In5SnSbAs2Te (P1) / PET-OMat-S (machine-learned potential) / V/N: 34.2 Å^3/atom